First-principles data

At the PBEsol on HSE06 geometries level, an N vacancy (charge 0; spin moment 1 μB; 3.4 Å into the amorphous Si3N4 from the interface at the Ga face (0001) of GaN; nearest its centre are Si at 1.5 Å, Si at 1.7 Å and Si at 1.8 Å) in a stack of Si3N4 on the polar faces of GaN (remark: atoms' shifts narrowly missed their lab check; one small model of the interface) shows a defect-induced N 1s BE shift without final-state effects (one atom 2.8 Å from the defect center, higher signed value of the 2 site types there) of 0.13 eV, a defect-induced initial-state N 1s core-level shift for one atom 2.9 Å from the defect center of 0.15 eV, a defect-induced chemical shift of the nitrogen 1s binding energy (initial state, one atom, lower-valued of 2 environments at 3.2 Å from the defect centre) of -0.15 eV, a defect-induced N 1s BE shift without final-state effects (one atom 3.2 Å from the defect center, higher signed value of the 2 site types there) of 0.14 eV, a defect-induced initial-state Si 2p core-level shift for one atom 3.3 Å from the defect center of 0.08 eV and a defect-induced initial-state Si 2p core-level shift for one atom 3.4 Å from the defect center of -0.04 eV.